{"formula": "3-layer WSe2 nanosheet with AbA CaC AbA interlayer registry", "case": "stacking listed bottom to top, anions in uppercase, symmetric dual-gate doping, electronic temperature 300 K, fixed atomic positions, step = top minus bottom vacuum potential, both extrapolated to the midplane between the outermost atoms", "xc": "rev-vdW-DF2 with spin-orbit coupling", "remark": "the same calculation in r2SCAN+rVV10 missed its lab check", "potential step ΔV at 3×10¹³ cm⁻² electron doping [mV]": 0.0}
{"formula": "bilayer InSe (parallel, AbbA BccB stacking)", "case": "stacking listed bottom to top, anions in uppercase, symmetric dual-gate doping, electronic temperature 300 K, fixed atomic positions, step = top minus bottom vacuum potential, both extrapolated to the midplane between the outermost atoms", "xc": "rev-vdW-DF2 with spin-orbit coupling", "remark": "the same calculation in r2SCAN+rVV10 missed its lab check", "potential step ΔV at 3×10¹³ cm⁻² electron doping [mV]": -18.0}
{"formula": "3-layer MoS2 slab with the stacking sequence AbA BcB CaC", "case": "stacking listed bottom to top, anions in uppercase, symmetric dual-gate doping, electronic temperature 300 K, fixed atomic positions, step = top minus bottom vacuum potential, both extrapolated to the midplane between the outermost atoms", "xc": "LDA", "remark": "the same calculation in r2SCAN+rVV10 missed its lab check", "potential step ΔV at 3×10¹³ cm⁻² electron doping [mV]": -74.3}
{"formula": "a 4-layer stack of H-MoTe2 in AbA BcB CaC AbA stacking", "case": "sites lettered from the bottom, anions in capitals, doped by two symmetric gates, carriers at 300 K, atoms held fixed, steps are vacuum above minus below, each extrapolated to the plane midway between the outermost atoms", "xc": "LDA", "remark": "the same calculation in r2SCAN+rVV10 missed its lab check", "potential step ΔV at 3×10¹³ cm⁻² electron doping [mV]": -77.5}
{"formula": "2-QL In2S3 film (α-In2Se3 prototype) with AbBcA–BaCcB stacking and an octahedral–octahedral interface", "case": "stacking listed bottom to top, anions in uppercase, symmetric dual-gate doping, electronic temperature 300 K, fixed atomic positions, step = top minus bottom vacuum potential, both extrapolated to the midplane between the outermost atoms", "xc": "LDA", "remark": "the same calculation in r2SCAN+rVV10 missed its lab check", "potential step ΔV at 3×10¹³ cm⁻² electron doping [mV]": 11.4}
{"formula": "4-layer MoSe2 with AbA BcB AbA BcB stacking", "case": "stacking listed bottom to top, anions in uppercase, symmetric dual-gate doping, electronic temperature 300 K, fixed atomic positions, step = top minus bottom vacuum potential, both extrapolated to the midplane between the outermost atoms", "xc": "rev-vdW-DF2 with spin-orbit coupling", "remark": "the same calculation in r2SCAN+rVV10 missed its lab check", "potential step ΔV at 3×10¹³ cm⁻² electron doping [mV]": -37.2}